Calculated properties

DFT-r2SCAN predicts that cubic V2SiO4 (Fd-3m) (partner: Au(111)) has a r2SCAN work of adhesion to Au(111) of 1.65 J m⁻², an adhesion-to-cohesion ratio for contact with gold (111) at the r²SCAN level of 0.96 and a specific interfacial energy in contact with gold (111) using the r2SCAN functional of 1.31 J m⁻².